DFT results

Crystal; Symmetry; Case; Functional; Result; measured
NaGeB3; Pm; -; DFT (r2SCAN); electronic permittivity by r2SCAN 7.30; -
NiSb2O4; P42/mbc; -; r2SCAN+U; "largest altermagnetic splitting 0.23 eV; mean altermagnetic splitting 0.031 eV; lead of the best altermagnetic order over the best other 2.9 meV per magnetic atom"; -
Tl2BrCl; Pmn2_1; -; an optimally tuned hybrid with spin-orbit coupling; calculated band gap 3.45 eV; -
UZrTe8; P4/mcc; -; DFT (r2SCAN); formation energy -0.62 eV/atom; -
CaMn2N3; P3112; -; DFT (r2SCAN); formation energy -0.67 eV/atom; -
K2FeO4; P-3m1; -; r2SCAN+U; formation energy -1.37 eV/atom; K2FeO4 (Pnma): formation enthalpy = -1027 kJ/mol
Sr2NH; R-3m; -; DFT (PBE); formation energy -0.61 eV/atom; -
TlLaO3; R-3; -; DFT (r2SCAN); net magnetic moment 0.00 μB/atom; -
CsZr2V3O12; R-3c; temperature: 800; PET-OMAD corrected by PBEsol, by classical dynamics; mean linear thermal expansion from 300 K to 800 K in dynamics under a potential corrected by DFT -1.3 10⁻⁶/K; -
Lu2TeO6; P-31c; -; DFT (r2SCAN); formation energy -2.65 eV/atom; -
Li16Mn6SeO23; Cm; -; r2SCAN+U; "density 3.58 g/cm³; energy above competing phases 56 meV/atom"; -
BaCa2MgSi2O8; P-3; -; hybrid DFT (HSE06); "calculated least direct gap 7.05 eV; density 4.07 g/cm³; energy above competing phases 12 meV/atom"; -